First-principles data

compound & symmetry & case & method & remark & result \\
\hline
Nb$_5$V$_5$Pd$_2$ & Pmmm & 1 + 1 superlattice & PET-OMAD-S (machine-learned potential) & - & Hill-averaged shear modulus G$_H$ 38.37 GPa; isotropic Young's modulus in the Voigt–Reuss–Hill (VRH) scheme 107.0 GPa; Poisson's ratio (Hill) 0.394; longitudinal wave velocity of the polycrystalline aggregate 5.107 km/s; polycrystalline shear wave velocity 2.134 km/s; Debye temperature (elastic) 289.4 K \\
Ni$_3$Pd$_3$Cd$_2$ & P$\bar{6}$m2 & 1 + 1 superlattice & MACE-MPA-0 (machine-learned potential) & - & Hill-averaged shear modulus G$_H$ 42.30 GPa; isotropic Young's modulus in the Voigt–Reuss–Hill (VRH) scheme 112.7 GPa; highest zone-center phonon frequency of the computed cell 213.9 1/cm; Poisson's ratio (Hill) 0.332; longitudinal wave velocity of the polycrystalline aggregate 4.122 km/s; polycrystalline shear wave velocity 2.065 km/s \\
ordered ZnS$_{0.5}$Se$_{0.25}$Te$_{0.25}$ & P$\bar{4}$m2 & - & PET-OMat-S (machine-learned potential) & - & Hill-averaged shear modulus G$_H$ 27.06 GPa; isotropic Young's modulus in the Voigt–Reuss–Hill (VRH) scheme 70.00 GPa; C$_{11}$ 102.9 GPa; C$_{12}$ 22.74 GPa; C$_{13}$ 44.86 GPa; C$_{33}$ 78.23 GPa \\
FrKAgAuTe2 & P3m1 & 1 + 1 superlattice & PBEsol & - & Hill-averaged shear modulus G$_H$ 14.69 GPa; isotropic Young's modulus in the Voigt–Reuss–Hill (VRH) scheme 37.77 GPa; highest zone-center phonon frequency of the computed cell 147.8 1/cm; Poisson's ratio (Hill) 0.285; longitudinal wave velocity of the polycrystalline aggregate 2.693 km/s; polycrystalline shear wave velocity 1.476 km/s \\
VFe2NiPt & P2/m & 1 + 1 superlattice & MACE-MPA-0 (machine-learned potential) & - & Hill-averaged shear modulus G$_H$ 77.04 GPa; isotropic Young's modulus in the Voigt–Reuss–Hill (VRH) scheme 202.0 GPa; Poisson's ratio (Hill) 0.311; longitudinal wave velocity of the polycrystalline aggregate 5.070 km/s; polycrystalline shear wave velocity 2.655 km/s; Debye temperature (elastic) 379.4 K \\
AgAuAl2 & P-1 & 2 + 2 superlattice & MACE-MPA-0 (machine-learned potential) & - & Hill-averaged shear modulus G$_H$ 31.71 GPa; isotropic Young's modulus in the Voigt–Reuss–Hill (VRH) scheme 85.25 GPa; Poisson's ratio (Hill) 0.344; longitudinal wave velocity of the polycrystalline aggregate 3.939 km/s; polycrystalline shear wave velocity 1.919 km/s; Debye temperature (elastic) 248.2 K \\
Pd6SnPb & R-3m & 2 + 2 superlattice & PET-MAD-S 1.6 (machine-learned potential) & - & Hill-averaged shear modulus G$_H$ 49.19 GPa; isotropic Young's modulus in the Voigt–Reuss–Hill (VRH) scheme 131.2 GPa; Poisson's ratio (Hill) 0.334; longitudinal wave velocity of the polycrystalline aggregate 4.032 km/s; polycrystalline shear wave velocity 2.015 km/s; Debye temperature (elastic) 264.2 K \\
Mn$_4$FeCoNi$_2$ & Pmmm & 1 + 1 superlattice & MEAM (force field) & - & Hill-averaged shear modulus G$_H$ 56.63 GPa; isotropic Young's modulus in the Voigt–Reuss–Hill (VRH) scheme 152.1 GPa; Poisson's ratio (Hill) 0.342; longitudinal wave velocity of the polycrystalline aggregate 5.440 km/s; polycrystalline shear wave velocity 2.663 km/s; Debye temperature (elastic) 391.8 K \\
ordered Zn$_{0.5}$Cd$_{0.5}$Se & R3m & 2 + 2 superlattice & PET-MAD-S 1.6 (machine-learned potential) & - & Hill-averaged shear modulus G$_H$ 20.56 GPa; isotropic Young's modulus in the Voigt–Reuss–Hill (VRH) scheme 54.63 GPa; Poisson's ratio (Hill) 0.328; longitudinal wave velocity of the polycrystalline aggregate 3.852 km/s; polycrystalline shear wave velocity 1.947 km/s; Debye temperature (elastic) 220.2 K \\
Cd4Ag & I4/m & - & PET-MAD-S 1.6 (machine-learned potential) & - & Hill-averaged shear modulus G$_H$ 11.27 GPa; isotropic Young's modulus in the Voigt–Reuss–Hill (VRH) scheme 31.93 GPa; C$_{11}$ 81.66 GPa; C$_{12}$ 56.12 GPa; C$_{13}$ 54.86 GPa; C$_{33}$ 82.06 GPa \\
Zr$_8$FeNiCo$_2$ & P42$_1$2 & 2 + 2 superlattice & EAM (force field) & doubtful: it relaxed to a cell whose proportions differ from the given one's by over 8% & Hill-averaged shear modulus G$_H$ 37.50 GPa; isotropic Young's modulus in the Voigt–Reuss–Hill (VRH) scheme 102.5 GPa; Poisson's ratio (Hill) 0.367; longitudinal wave velocity of the polycrystalline aggregate 4.911 km/s; polycrystalline shear wave velocity 2.254 km/s; Debye temperature (elastic) 288.3 K \\
IrRuO$_4$ & P2$_1$/c & 1 + 1 superlattice & SevenNet-l3i5 (machine-learned potential) & - & Hill-averaged shear modulus G$_H$ 101.3 GPa; isotropic Young's modulus in the Voigt–Reuss–Hill (VRH) scheme 271.1 GPa; highest zone-center phonon frequency of the computed cell 619.8 1/cm; Poisson's ratio (Hill) 0.338; longitudinal wave velocity of the polycrystalline aggregate 6.434 km/s; polycrystalline shear wave velocity 3.184 km/s \\